First-principles data

DFT (PBEsol) run on Al5As2Sb3 (Cm) finished: hole effective mass mh* harmonically averaged over directions = 0.199 m_0, shear modulus (VRH average) = 32.35 GPa, polycrystalline Young's modulus (Hill) = 82.23 GPa, Poisson's ratio (Voigt–Reuss–Hill average) = 0.271, empirically predicted hardness HV = 4.884 GPa
AM05 run on Zn2PBr (I-42d) (remark: doubtful) finished: hole effective mass mh* harmonically averaged over directions = 0.751 m_0
DFT (PBEsol) run on Ag2In2S3O (Pm) finished: hole effective mass mh* harmonically averaged over directions = 0.803 m_0, shear modulus (VRH average) = 23.21 GPa, polycrystalline Young's modulus (Hill) = 60.41 GPa, ω_max(Γ) of the simulation cell = 479.7 cm-1, Poisson's ratio (Voigt–Reuss–Hill average) = 0.302, longitudinal acoustic velocity (polycrystalline average) = 3.756 km/s
hybrid DFT (HSE06) run on Sr4Po3S (Pm-3m) finished: hole effective mass mh* harmonically averaged over directions = 0.301 m_0, shear modulus (VRH average) = 21.40 GPa, polycrystalline Young's modulus (Hill) = 52.97 GPa, ω_max(Γ) of the simulation cell = 134.3 cm-1, Poisson's ratio (Voigt–Reuss–Hill average) = 0.238, longitudinal acoustic velocity (polycrystalline average) = 3.324 km/s
rSCAN run on MgV2O6 (C2/m) (remark: doubtful) finished: hole effective mass mh* harmonically averaged over directions = 4.286 m_0
PBEsol+U run on ordered Mg0.5Zn0.5SiSbAs (C2) finished: hole effective mass mh* harmonically averaged over directions = 0.152 m_0, shear modulus (VRH average) = 27.85 GPa, polycrystalline Young's modulus (Hill) = 71.96 GPa, ω_max(Γ) of the simulation cell = 361.0 cm-1, energy relative to the composition-weighted average of MgSiSbAs and ZnSiSbAs in their I212121 forms = 11.65 meV/atom, Poisson's ratio (Voigt–Reuss–Hill average) = 0.292
rVV10 run on Ga3SeS2 (Cm) finished: hole effective mass mh* harmonically averaged over directions = 0.256 m_0, shear modulus (VRH average) = 18.64 GPa, polycrystalline Young's modulus (Hill) = 47.17 GPa, Poisson's ratio (Voigt–Reuss–Hill average) = 0.265
DFT (PBEsol) run on ordered MgZr0.5Ti0.5Ni2Bi2 (I-4) (remark: doubtful: the gap is so narrow that the bands may be inverted) finished: hole effective mass mh* harmonically averaged over directions = 0.407 m_0